Simulation summary

formula, symmetry, method, result
Fe8Co2Ge, C2/m, r2SCAN meta-GGA, mean Bader basin volume (Fe) 11.4 Å³; mean Bader basin volume (Co) 11.8 Å³; mean Bader basin volume (Ge) 14.7 Å³
CsCrPuO6, Imma, r2SCAN+U, mean Bader basin volume (Cs) 35.3 Å³; mean Bader basin volume (Cr) 6.8 Å³; mean Bader basin volume (Pu) 13.1 Å³; mean Bader basin volume (O) 13.9 Å³
Nb2AuAl, P4/mmm, r2SCAN meta-GGA, mean Bader basin volume (Nb) 15.8 Å³; mean Bader basin volume (Au) 24.8 Å³; mean Bader basin volume (Al) 11.3 Å³
La2Ga3Si, Pmm2, r2SCAN meta-GGA, mean Bader basin volume (La) 23.9 Å³; mean Bader basin volume (Ga) 22.3 Å³; mean Bader basin volume (Si) 24.2 Å³